Within transition-state theory on ωB97M-V//r²SCAN+rVV10, H2O adsorbed on a full inhibitor layer of trimethoxy(phenyl)silane (bound by SiPh(OMe)3 + H* → SiC8H11O2* + CH4O; 2.5 per nm²) on amorphous HfO2 with 6.7 OH per nm² (1.19 nm² cell) (remark: r2SCAN+rVV10 missed its lab check on layers' densities and losses; one patch of a glass that a learned potential made) is found to have an Arrhenius activation energy of molecular desorption at 250 °C of 0.71 eV, a log10 of the rate constant for non-dissociative desorption in s⁻¹ at 150 °C of 8.1, a log10 of the rate constant for non-dissociative desorption in s⁻¹ at 250 °C of 9.7, a log10 of the rate constant for non-dissociative desorption in s⁻¹ at 350 °C of 10.8 and a log10 of the rate constant for non-dissociative desorption in s⁻¹ at 450 °C of 11.6.